* Cu (111), bare, reaction HfCp(OMe)3 → C8H13HfO3* + H* (by C-H scission; HfCp(OMe)3 = (cyclopentadienyl)trimethoxohafnium), in-plane cell area 0.88 nm², pressure of the gas 10 Pa: transition-state theory on optB88-vdW//r2SCAN+rVV10 (remark: r2SCAN+rVV10 missed its lab check on sticking probabilities; crowded by its periodic images) log10(k/s⁻¹) from the adsorbed state at 250 °C 1.4, log10(k_−1/s⁻¹) for the reverse step at 250 °C 4.7, log10 of the probability of reaction per gas-surface collision at 250 °C -9.4
* amorphous HfO2 with 6.7 F per nm², reaction MoCl5 → MoCl4* + Cl* at a full inhibitor layer of (dimethylamino)trimethylsilane (bound by SiMe3(NMe2) + F* → C2H6N* + SiC3H9F; 2.5 per nm²), 1.19 nm² cell, gas at 10 Pa: transition-state theory on rev-vdW-DF2//r2SCAN+rVV10 (remark: not checked against measurements; one patch of a glass that a learned potential made; the slab has a lower form; with estimated vibrations) log10(k/s⁻¹) from the adsorbed state at 400 °C 4.4
* dried a-SiO$_{2}$ with strained, exposed Si sites and 1.4 free OH/nm², reaction O-H* + Hf(MeCp)2Me(OMe) → O-Hf(MeCp)2(OMe)* + CH4 (Hf(MeCp)2Me(OMe) = methoxo(methyl)bis(methylcyclopentadienyl)hafnium), in-plane cell area 1.45 nm², pressure of the gas 10 Pa: transition-state theory on ωB97M-V//r2SCAN+rVV10 (remark: r2SCAN+rVV10 missed its lab check on sticking probabilities; one patch of a glass that a learned potential made; the slab has a lower form; with estimated vibrations) log10(k/s⁻¹) from the adsorbed state at 250 °C -5.8
* W (110), bare, reaction HfI4 → HfI3* + I* at a full inhibitor layer of bis(dimethylamino)dimethylsilane (bound by SiMe2(NMe2)2 → SiC4H12N* + C2H6N*; 1.3 per nm²), in-plane cell area 1.48 nm², pressure of the gas 10 Pa: transition-state theory on optB88-vdW//r2SCAN+rVV10 (remark: not checked against measurements; from a constrained structure, not a true saddle; the inhibitors move aside, over an unknown barrier; the rate leaves out the wait in a deeper state, so may be far too fast; the top may be a constrained point on the way into the layer; with estimated vibrations) log10(k/s⁻¹) from the adsorbed state at 250 °C -1.8